Calculated properties

r²SCAN on r²SCAN+rVV10 geometries gives an unsupported 6-cation-layer (100) slab cleaved from ferroelectric o-HfO2 (Pca21) (polar axis c, with 2 H2O taken up on each face per 25 Å² cell) (remark: the same calculation in r2SCAN+rVV10 missed its lab check; the bare film is only metastable) an energy change from the bare film (per H2O taken up, negative if favorable) of -1.421 eV.

r²SCAN+rVV10 gives an unsupported 6-cation-layer (100) slab cleaved from ferroelectric o-Hf0.5Zr0.5O2 (Pca21) (polar axis c, Hf and Zr in alternate planes, with 1 × (O replaced by 2 Cl) on each face per 26 Å² cell) (remark: not checked against measurements; the bare film is only metastable) an energy change from the bare film (per O replaced by 2 Cl, taking up HCl and giving off H2O, negative if favorable) of -1.168 eV and a change in ionisation energy from the bare film (from the bulk band edge, mean of both faces) of 0.69 eV.

one-shot HSE06 on r²SCAN+rVV10 orbitals and geometries predicts that a free-standing (001) film of 6 cation layers cut from polar orthorhombic (Pca21) ZrO2 (polar axis c, with 1 × (O replaced by N on the positive face and H⁺ added on the negative face) per 27 Å² cell) (remark: not checked against measurements; rough, as the bare film leaves this phase) has an energy change from the bare film (per pair of charges put on the faces, taking up NH3 and giving off H2O, negative if favorable) of 2.923 eV.